Simulation summary

crystal	space group	case	method	remark	result
c-In₂O₃	-	Hg substitutional on In, In sublattice position coordinated by 6 O atoms, mean separation 2.19 Å, total spin magnetization 1 μB (charge state 0), 0 μB (charge state -1)	HISS	such barriers missed their lab check, and real ones can be far lower	classical electron capture barrier at charge 0 from the configuration coordinate diagram 0.08 eV; Marcus barrier for electron capture in charge state 0 0.13 eV
monoclinic Ga₂O₃	-	Se substitutional on O, O sublattice position coordinated by 4 Ga atoms, mean separation 2.01 Å, total spin magnetization 0 μB (charge state +6), 1 μB (charge state +5)	HISS	it has rearranged away from the named sites; one charge is never the lowest (negative U); an unsure charge correction; the carrier changes its orbital on the way; the host also self-traps holes; such barriers missed their lab check, and real ones can be far lower	classical barrier for hole capture at charge state +5 (configuration-coordinate diagram) 0.04 eV; non-radiative hole-capture barrier by Marcus theory, starting from charge state +5 0.02 eV
baddeleyite-type HfO₂	-	oxygen–hafnium divacancy, on O bonded to 3 Hf at 2.08 Å on average, magnetization 0 μB per cell at charge 0 and 1 μB per cell at charge -1, not the lowest-energy form at charge 0	DD-r2SCAN	a lower electronic state was found; one charge is never the lowest (negative U); the carrier changes its orbital on the way; one vibration describes it poorly; from an extrapolated curve; such barriers missed their lab check, and real ones can be far lower	classical electron capture barrier at charge 0 from the configuration coordinate diagram 0.00 eV
4H-SiC	-	vacancy on the Si sublattice neighboring an Al substitutional on Si, hexagonal and quasi-cubic Si sites, net spin 1 μB at charge 0 and 2 μB at charge -1, metastable configuration at charge 0	DD-r2SCAN	the same atoms are lower as another defect; may be a broken-symmetry spin state; the spin is unsure; the pair isn't bound at some charges; such barriers missed their lab check, and real ones can be far lower	classical barrier for hole capture at charge state -1 (configuration-coordinate diagram) 0.26 eV; non-radiative hole-capture barrier by Marcus theory, starting from charge state -1 0.10 eV
sapphire (Al₂O₃)	-	Pb substitutional on Al, N↑ − N↓ equivalent to 1 μB at q = 0 and 0 μB at q = -1	HSE06	such barriers missed their lab check, and real ones can be far lower	classical electron capture barrier at charge 0 from the configuration coordinate diagram 1.07 eV; Marcus barrier for electron capture in charge state 0 1.20 eV; classical barrier for hole capture at charge state -1 (configuration-coordinate diagram) 2.33 eV; non-radiative hole-capture barrier by Marcus theory, starting from charge state -1 1.72 eV
monoclinic ZrO₂	P2₁/c, No. 14	Cu substitutional on Zr, N↑ − N↓ equivalent to 0 μB at q = -1 and 1 μB at q = -2	HSE06	the spin is unsure; such barriers missed their lab check, and real ones can be far lower	classical electron capture barrier at charge -1 from the configuration coordinate diagram 1.71 eV; Marcus barrier for electron capture in charge state -1 1.70 eV
rutile TiO₂	-	interstitial H, N↑ − N↓ equivalent to 0 μB at q = +1 and 1 μB at q = 0	DD-r2SCAN	depends on the cell's size; the host also self-traps holes; such barriers missed their lab check, and real ones can be far lower	classical barrier for hole capture at charge state 0 (configuration-coordinate diagram) 1.82 eV
Si-I	-	Se substitutional neighboring a S substitutional, N↑ − N↓ equivalent to 1 μB at q = +1 and 0 μB at q = 0	DD-r2SCAN	depends on the cell's size; from an extrapolated curve; such barriers missed their lab check, and real ones can be far lower	classical electron capture barrier at charge +1 from the configuration coordinate diagram 0.72 eV
tetragonal SrTiO₃	I4/mcm, No. 140	Cr substitutional on Ti, N↑ − N↓ equivalent to 1 μB at q = +1 and 2 μB at q = 0	r²SCAN	the carrier changes its orbital on the way; depends on the cell's size; may include a distortion of the host itself; from an extrapolated curve; such barriers missed their lab check, and real ones can be far lower	classical barrier for hole capture at charge state 0 (configuration-coordinate diagram) 0.01 eV
zincblende ZnS	F4̄3m, No. 216	Sc substitutional on Zn, N↑ − N↓ equivalent to 0 μB at q = +1 and 1 μB at q = 0	HISS	such barriers missed their lab check, and real ones can be far lower	classical electron capture barrier at charge +1 from the configuration coordinate diagram 0.08 eV; Marcus barrier for electron capture in charge state +1 0.07 eV
rutile GeO2	P42/mnm	Co on Ge's site, net spin 2 μB at charge -1 and 3 μB at charge -2, in a metastable form at charge -1	DD-r2SCAN	a lower electronic state was found; such barriers missed their lab check, and real ones can be far lower	classical electron capture barrier at charge -1 from the configuration coordinate diagram 0.13 eV; Marcus barrier for electron capture in charge state -1 0.16 eV; non-radiative hole-capture barrier by Marcus theory, starting from charge state -2 0.76 eV
C-type Y₂O₃	-	Fe substitutional on Y, Y sublattice position coordinated by 6 O atoms, mean separation 2.28 Å, total spin magnetization 3 μB (charge state +2), 4 μB (charge state +1)	HISS	the host also self-traps holes; such barriers missed their lab check, and real ones can be far lower	classical barrier for hole capture at charge state +1 (configuration-coordinate diagram) 0.02 eV; non-radiative hole-capture barrier by Marcus theory, starting from charge state +1 0.04 eV
wurtzite ZnO	P6₃mc, No. 186	Pt substitutional on Zn, μ_tot(q = 0) = 0 μB, μ_tot(q = -1) = 1 μB, q = 0 in a metastable atomic configuration	DD-r2SCAN	a lower electronic state was found; such barriers missed their lab check, and real ones can be far lower	classical electron capture barrier at charge 0 from the configuration coordinate diagram 0.02 eV; Marcus barrier for electron capture in charge state 0 0.01 eV; classical barrier for hole capture at charge state -1 (configuration-coordinate diagram) 1.28 eV; non-radiative hole-capture barrier by Marcus theory, starting from charge state -1 0.67 eV
alpha-quartz SiO₂	-	vacancy on the O sublattice neighboring a F substitutional on O, μ_tot(q = +3) = 0 μB, μ_tot(q = +2) = 1 μB, q = +3 in a metastable atomic configuration	HSE06	one charge is never the lowest (negative U); the pair isn't bound at some charges; an unsure charge correction; the carrier changes its orbital on the way; one vibration describes it poorly; such barriers missed their lab check, and real ones can be far lower	classical barrier for hole capture at charge state +2 (configuration-coordinate diagram) 0.31 eV; non-radiative hole-capture barrier by Marcus theory, starting from charge state +2 0.29 eV
cubic Sc₂O₃	Ia3̄, No. 206	Al substitutional on Sc, on Sc bonded to 6 O at 2.12 Å on average, magnetization 1 μB per cell at charge +1 and 0 μB per cell at charge 0, not the lowest-energy form at charge +1	HISS	from an extrapolated curve; such barriers missed their lab check, and real ones can be far lower	classical barrier for hole capture at charge state 0 (configuration-coordinate diagram) 0.07 eV; non-radiative hole-capture barrier by Marcus theory, starting from charge state 0 0.08 eV
wurtzite AlN	P6₃mc, No. 186	W substitutional on Al, N↑ − N↓ equivalent to 1 μB at q = +2 and 2 μB at q = +1	HISS	from an extrapolated curve; such barriers missed their lab check, and real ones can be far lower	classical barrier for hole capture at charge state +1 (configuration-coordinate diagram) 0.91 eV
InGaZnO4	P2/m	Ga on Zn's site next to a vacancy of In, with its cations ordered, on the In site with 6 O neighbours at a mean 2.19 Å, net spin 1 μB at charge +1 and 2 μB at charge 0, in a metastable form at charge +1	HISS	may be a broken-symmetry spin state; one charge is never the lowest (negative U); the same atoms are lower as another defect; such barriers missed their lab check, and real ones can be far lower	classical barrier for hole capture at charge state 0 (configuration-coordinate diagram) 0.02 eV; non-radiative hole-capture barrier by Marcus theory, starting from charge state 0 0.02 eV
HfZrO₄	Pc, No. 7	Sr substitutional on Hf, N↑ − N↓ equivalent to 2 μB at q = +2 and 1 μB at q = +1	HSE06	the same atoms are lower as another defect; the carrier changes its orbital on the way; from an extrapolated curve; such barriers missed their lab check, and real ones can be far lower	classical electron capture barrier at charge +2 from the configuration coordinate diagram 2.30 eV; Marcus barrier for electron capture in charge state +2 2.31 eV
rutile SnO₂	P4₂/mnm, No. 136	Re substitutional on Sn, N↑ − N↓ equivalent to 2 μB at q = +1 and 3 μB at q = 0	HSE06	from an extrapolated curve; such barriers missed their lab check, and real ones can be far lower	classical barrier for hole capture at charge state 0 (configuration-coordinate diagram) 0.81 eV
diamond-cubic Ge	-	P substitutional neighboring a C substitutional, N↑ − N↓ equivalent to 0 μB at q = +1 and 1 μB at q = 0	DD-r2SCAN	a lower electronic state was found; the pair isn't bound at some charges; one vibration describes it poorly; from an extrapolated curve; such barriers missed their lab check, and real ones can be far lower	classical electron capture barrier at charge +1 from the configuration coordinate diagram 0.01 eV; Marcus barrier for electron capture in charge state +1 0.01 eV; non-radiative hole-capture barrier by Marcus theory, starting from charge state 0 0.04 eV
wurtzite GaN	-	Be substitutional on Ga neighboring an Al substitutional on Ga, N↑ − N↓ equivalent to 1 μB at q = 0 and 0 μB at q = -1	DD-r2SCAN	such barriers missed their lab check, and real ones can be far lower	classical electron capture barrier at charge 0 from the configuration coordinate diagram 1.58 eV
tetragonal ZrSiO₄	I4₁/amd, No. 141	N substitutional on O, N↑ − N↓ equivalent to 0 μB at q = +1 and 1 μB at q = 0	HISS	one charge is never the lowest (negative U); the same atoms are lower as another defect; a lower electronic state was found; the carrier changes its orbital on the way; one vibration describes it poorly; such barriers missed their lab check, and real ones can be far lower	classical barrier for hole capture at charge state 0 (configuration-coordinate diagram) 0.19 eV
A-type La₂O₃	-	C substitutional on La, μ_tot(q = -1) = 0 μB, μ_tot(q = -2) = 1 μB, q = -1 in a metastable atomic configuration	HSE06	it has rearranged away from the named sites; one charge is never the lowest (negative U); the same atoms are lower as another defect; from an extrapolated curve; such barriers missed their lab check, and real ones can be far lower	classical electron capture barrier at charge -1 from the configuration coordinate diagram 0.03 eV; Marcus barrier for electron capture in charge state -1 0.04 eV
zincblende GaP	F4̄3m, No. 216	Ga interstitial, N↑ − N↓ equivalent to 1 μB at q = 0 and 0 μB at q = -1	HSE06	one charge is never the lowest (negative U); from an extrapolated curve; such barriers missed their lab check, and real ones can be far lower	classical electron capture barrier at charge 0 from the configuration coordinate diagram 0.07 eV